First-principles data

## IrCu4Ag (#156), +3% uniaxial deformation along [11-20]
WC results
calculated band gap: 0.00 eV

## SrLiP (P63/mmc)
WC results
formation energy: -1.09 eV/atom